DFT results

At the rev-vdW-DF2 level, OH adsorbed on Rh(211) already carrying 5.6 Cl adatoms per square nanometre (slab cell with a surface area of 1.07 nm²) shows a net Bader charge on the adsorbate of -0.38 e, a work function change on adsorption of 0.08 eV and a highest harmonic wavenumber of the adsorbate of 3525 cm-1.
According to rev-vdW-DF2, CO-precovered (3.0 nm⁻²), Si-terminated Mo3Si(110) with adsorbed SiH4 (slab cell with a surface area of 1.35 nm²) has a net Bader charge on the adsorbate of -0.31 e, a work function change on adsorption of -0.06 eV and a highest harmonic wavenumber of the adsorbate of 2100 cm-1.
According to rev-vdW-DF2, HCO adsorbed on a (211) iridium surface already carrying 1.6 ethylcyclopentadienyl ligands per square nanometer (slab cell with a surface area of 1.82 nm²) has a net Bader charge on the adsorbate of -0.40 e, a work function change on adsorption of -0.02 eV and a highest harmonic wavenumber of the adsorbate of 2868 cm-1.